- MnFeCo$_5$ (P2/m): GGA-PBEsol (remark: doubtful) average distance between Mn and its 12 nearest neighbours 2.431 Å, average distance between Fe and its 12 nearest neighbours 2.431 Å
- Mn3FePdNi5 (Pmm2): GGA-PBEsol average distance between Mn and its 12 nearest neighbours 2.541 Å
- Fe$_2$PdMn$_2$Co$_4$ (C2/m): GGA-PBEsol (remark: doubtful) average distance between Mn and its 12 nearest neighbours 2.470 Å, average distance between Co and its 12 nearest neighbours 2.485 Å
- MnFeCo$_{20}$Ni$_2$ (Amm2): GGA-PBEsol (remark: doubtful) average distance between Mn and its 12 nearest neighbours 2.450 Å
- MnCoFe6Pt2Ni6 (Cm): GGA-PBEsol average distance between Mn and its 12 nearest neighbours 2.550 Å, average distance between Co and its 12 nearest neighbours 2.519 Å
- Fe$_5$Mn$_2$Ni$_5$ (C2/m): GGA-PBEsol (remark: doubtful) average distance between Mn and its 12 nearest neighbours 2.467 Å
- Mn$_2$FePt$_4$Ni$_4$ (Immm): r2SCAN meta-GGA average distance between Mn and its 12 nearest neighbours 2.659 Å
- MnFePtNi$_9$ (Amm2): r2SCAN meta-GGA average distance between Mn and its 12 nearest neighbours 2.521 Å
- Ag$_{14}$MnAu (P$\bar{1}$): r2SCAN meta-GGA average distance between Mn and its 12 nearest neighbours 2.888 Å